We ran DFT (PBEsol) on a free-standing 2D crystal of aluminium antimonide (AlSb) and found that its D(E) averaged from about 0.4 eV below to about 0.4 eV above EF is 0.498 states/eV per atom.
We ran SevenNet-0 (machine-learned potential) on Si substituting for Ge in Ni2Ge in P63/mmc (1 in 12) and found that its substitution energy E_sub is -0.7 eV.
We ran DFT (PBEsol) on the Hf₂Nb₃ (010) surface in Fmmm (film thickness 7.4 Å) and found that its calculated band-gap energy is 0.0 eV.
We ran DFT (PBE) on a neutral vacant Hf site (Va(Hf)) in hafnium titanate (HfTiO₄) in P2₁ (24-atom supercell, referenced to the pure elements) (remark: doubtful: it includes the strain energy of another functional's geometry) and found that its E_form is 15.9 eV.
We ran WC on β-Ga2O3 in C2/m and found that its formation enthalpy is -2.0 eV atom⁻¹. As measured, it has a formation enthalpy of -260.3 kcal/mol (β, 298 K).
When In₄Sb₃P in P4̄3m is calculated with PET-MAD-S 1.6 (machine-learned potential), the incompressibility is 47 GPa.
When a sheet of TlGaTeS in R3m (1 layer) is calculated with r2SCAN+SOC (remark: doubtful), the electron affinity is 4.4 eV.
When Co₂NiAl in I4/mmm is calculated with DFT (PBE), the D(E) averaged from about 0.4 eV below to about 0.4 eV above EF is 1.131 states/eV per atom, the spin polarization around the Fermi energy is -66.06 % and the largest atomic spin magnetic moment is 1.390 μ_B.
When a neutral Si vacancy (site 8 of 8) in HfTi7Si8 in Pm (32-atom cell) is calculated with r2SCAN meta-GGA, the average outward displacement of the defect's nearest neighbors is -0.021 Å and the maximum atomic displacement in the host lattice is 0.155 Å.
We ran r2SCAN+D4 on the Be₃ZnSTeSe₂ (010) surface in Cm (film thickness 11.4 Å) and found that its γ_surf is 0.8 J/m2.
We ran r2SCAN+rVV10 on ReWS₂Se₂ in Pm (remark: doubtful: it includes the strain energy of another functional's geometry) and found that its mixing energy relative to WSSe and ReSSe in the R3m structure is -7.043 meV per atom.
We ran rev-vdW-DF2 on a Sb-for-Se substitution (Sb(Se)) (next to 3 Mo) in WMoSe₂Te₂ in P3m1 (substitution level 1/8) and found that its calculated max. energy gap near EF is 0.533 eV and its calculated E_gap (HOMO-LUMO) is 0.000 eV.
When FeCo₂Pd₃ in Cm is calculated with EAM (force field), the incompressibility is 175 GPa.
When KAg₂SbTe₄ in I4̄2m is calculated with HSE06@PBE (remark: doubtful: the step to a band edge, which was taken from another method's bands, may not hold here), the calculated direct gap Eg,dir is 0.955 eV.
We ran MS2 on the SnGe₃Te₄ (010) surface in Cm (film thickness 4.2 Å) (remark: doubtful: it includes the strain energy of another functional's geometry) and found that its γ_surf is 0.3 J/m2.
When the zinc-blende aluminium nitride (110) surface (film thickness 9.3 Å) is calculated with PBE+D3, the calculated band-gap energy is 2.7 eV. In experiments on bulk AlN (zincblende, F-43m), the band gap is 5.34 eV.